* Rh4Ni (space group #71), (0 0 1)-oriented surface, 13.2 Å slab: WC (remark: doubtful: it includes the strain energy of another functional's geometry) surface energy σ 2.77 J m⁻²
* t-HfO2, (1 0 1)-oriented surface, 8.8 Å slab: r2SCAN+D3(BJ)-ATM surface energy σ 1.47 J m⁻²
* TiFe2Al5 (space group #139), (1 0 0)-oriented surface, 5.9 Å slab: r²SCAN surface energy σ 1.81 J m⁻²
* Y3IrAg2 (space group P-3m1), (10-10) surface, 12.8 Å film: r²SCAN surface energy σ 1.14 J m⁻²
* CrAl4 (space group #87), (1 1 0)-oriented surface, 9.1 Å slab: SevenNet-l3i5 (machine-learned potential) surface energy σ 1.23 J m⁻²
* FeRh2Co (space group I-4m2), (100) surface, 7.3 Å film: GGA-PBEsol surface energy σ 2.75 J m⁻²
* HgZnS2 (space group #33), (1 0 0)-oriented surface, 10.2 Å slab: GGA-PBEsol surface energy σ 0.32 J m⁻²
* HfZrNb2Sn2 (space group #107), (1 0 0)-oriented surface, 6.0 Å slab: r2SCAN+SOC (remark: doubtful: it includes the strain energy of another functional's geometry) surface energy σ 2.04 J m⁻²
* Pt2Ni3 (space group #139), (1 0 1)-oriented surface, 5.3 Å slab: GGA-PBEsol surface energy σ 2.34 J m⁻²
* La8PdSn2 (space group #12), (0 0 1)-oriented surface, 6.4 Å slab: GGA-PBEsol surface energy σ 0.90 J m⁻²
* LaNiGe3 (space group #107), (1 0 0)-oriented surface, 4.4 Å slab: PET-OMat-S (machine-learned potential) surface energy σ 0.80 J m⁻²
* BaAg2In2 (space group #129), (1 0 0)-oriented surface, 4.8 Å slab: GGA-PBEsol (remark: doubtful: the cells may differ in a second way, such as a distortion that only some of them made, so their differences needn't come from the stated change) surface energy σ 0.71 J m⁻²
* MgNbPt2 (space group #123), (1 1 0)-oriented surface, 10.1 Å slab: PET-OMat-S (machine-learned potential) surface energy σ 1.81 J m⁻²
* La5Ag3 (space group P4/mmm), (110) surface, 5.3 Å film: HSEsol (remark: doubtful: it includes the strain energy of another functional's geometry) surface energy σ 0.82 J m⁻²
* Pd3Ag2Sn (space group #10), (0 0 1)-oriented surface, 6.9 Å slab: GGA-PBEsol surface energy σ 1.10 J m⁻²
* ZrNb2CrC4 (space group #160), (11-20)-oriented surface, 7.9 Å slab: r²SCAN (remark: doubtful) surface energy σ 3.04 J m⁻²
* Co2Sb3 (space group #167), (10-11)-oriented surface, 7.9 Å slab: GGA-PBEsol surface energy σ 1.28 J m⁻²
* Hf2Te (space group C2/m), (100) surface, 22.6 Å film: r²SCAN surface energy σ 0.87 J m⁻²
* Ni7Zn3 (space group C2/m), (010) surface, 5.4 Å film: HSE06 (remark: doubtful: it includes the strain energy of another functional's geometry) surface energy σ 1.35 J m⁻²
* Ca4Mg (space group #114), (0 0 1)-oriented surface, 11.5 Å slab: r²SCAN surface energy σ 0.62 J m⁻²
* Sr5AgO6 (space group #12), (0 1 0)-oriented surface, 15.8 Å slab: r2SCAN+D4 surface energy σ 1.19 J m⁻²
* HfZrTi2N4 (space group #99), (1 1 0)-oriented surface, 6.6 Å slab: GGA-PBEsol surface energy σ 1.45 J m⁻²
* CaBi2O6 (space group #162), (11-20)-oriented surface, 8.3 Å slab: HSE06 surface energy σ 1.06 J m⁻²
* Y3ScC2Se2 (space group #156), (11-20)-oriented surface, 7.3 Å slab: HISS (remark: doubtful: it includes the strain energy of another functional's geometry) surface energy σ 1.34 J m⁻²